Q: What does band alignment (HSE06, as a correction to r2SCAN+rVV10) give for the (100) surface of Sn2GeS3 (Pnma) (against: TiO2)?
A: The CBO vs rutile TiO2 (HSE06) is 1.65 eV, the HSE06 valence band offset Ev(rutile TiO2) − Ev(material) is -3.90 eV and the lowest energy barrier for charge injection from rutile-phase TiO2 with the HSE06 hybrid functional is -3.90 eV.

Q: What does band alignment (HSE06, as a correction to r2SCAN) give for a (110)-oriented ZnInGa2As3Te surface (Cmc21, orthorhombic) (against: TiO2)?
A: The CBO vs rutile TiO2 (HSE06) is 0.88 eV, the HSE06 valence band offset Ev(rutile TiO2) − Ev(material) is -3.17 eV and the lowest energy barrier for charge injection from rutile-phase TiO2 with the HSE06 hybrid functional is -3.17 eV.